Calculated properties

We ran r2SCAN+rVV10 on Rb3Sc2HfTe6 [C2/m, No. 12] and found that its Bader partial charge averaged over Rb sites is 0.76 e, its Bader partial charge averaged over Sc sites is 1.67 e, its Bader partial charge averaged over Hf sites is 1.83 e and its Bader partial charge averaged over Te sites is -1.24 e.

When MgFeRuP2 [I-4m2] is calculated with DFT-r2SCAN, the Bader partial charge averaged over Mg sites is 1.65 e, the Bader partial charge averaged over Fe sites is 0.15 e, the Bader partial charge averaged over Ru sites is -0.50 e and the Bader partial charge averaged over P sites is -0.65 e.

We ran DFT-r2SCAN on TiAl12 [Im-3, No. 204] and found that its Bader partial charge averaged over Ti sites is 0.81 e and its Bader partial charge averaged over Al sites is -0.07 e.

When C24H32N6O2S4 [P-1, No. 2] is calculated with r2SCAN+rVV10, the Bader partial charge averaged over C sites is 0.21 e, the Bader partial charge averaged over H sites is 0.09 e, the Bader partial charge averaged over O sites is -1.26 e, the Bader partial charge averaged over N sites is -0.98 e and the Bader partial charge averaged over S sites is 0.11 e.

We ran DFT-r2SCAN on TiPtAuAl [F-43m, No. 216] and found that its Bader partial charge averaged over Ti sites is 1.57 e, its Bader partial charge averaged over Pt sites is -1.94 e, its Bader partial charge averaged over Au sites is -1.44 e and its Bader partial charge averaged over Al sites is 1.81 e.

We ran r2SCAN+rVV10 on AlTe [R-3m, No. 166] and found that its Bader partial charge averaged over Te sites is -1.34 e.

When TaWS4 [Amm2] is calculated with r2SCAN+rVV10, the Bader partial charge averaged over Ta sites is 1.87 e, the Bader partial charge averaged over W sites is 1.45 e and the Bader partial charge averaged over S sites is -0.83 e.

When La3Ni2In4 [C2/m, No. 12] is calculated with DFT-r2SCAN, the Bader partial charge averaged over La sites is 1.38 e, the Bader partial charge averaged over Ni sites is -0.84 e and the Bader partial charge averaged over In sites is -0.62 e.